Task: estimate the DFT (PBEsol) result for SnSiO4 (C2) (-0.8% uniaxial strain along [010]) (remark: doubtful).
Answer: hole mass (harmonic mean over directions) 6.364 m_e

Q: What does mBJ give for Zn2CdMg2O5 (R3m, no. 160) (uniaxial [0001] strain of +1.5%)?
A: The hole mass (harmonic mean over directions) is 1.397 m_e.

Task: estimate the DFT (PBE) result for sodium bisulphate (NaHSO4) (P21/c, no. 14) (under +1.2% shear between [100] and [010]) (remark: doubtful).
Answer: hole mass (harmonic mean over directions) 8.280 m_e

Q: What does DFT (PBEsol) give for AlYN2 (R-3m, no. 166) (remark: doubtful: the gap is so narrow that the bands may be inverted)?
A: The hole mass (harmonic mean over directions) is 0.390 m_e.

Task: estimate the DFT (PBE) result for NbTaLi2O6 (P4/m, no. 83) (pressurized to 10 GPa).
Answer: hole mass (harmonic mean over directions) 1.810 m_e

Q: What does vdW-DF-C09 give for Ge2Bi2STe4 (R3m)?
A: The hole mass (harmonic mean over directions) is 0.731 m_e.

Q: What does DFT (PBEsol) give for lonsdaleite (C) (P63/mmc)?
A: The hole mass (harmonic mean over directions) is 0.454 m_e.
As measured, C (diamond, Fd-3m) has a hole mass of 1.1 m_e (single crystal, 1e+16 carriers per cm³, 300 K, type IIb, p-type, optical).

Task: estimate the r2SCAN+D4 result for GaAl2As2Sb (P3m1).
Answer: hole mass (harmonic mean over directions) 0.198 m_e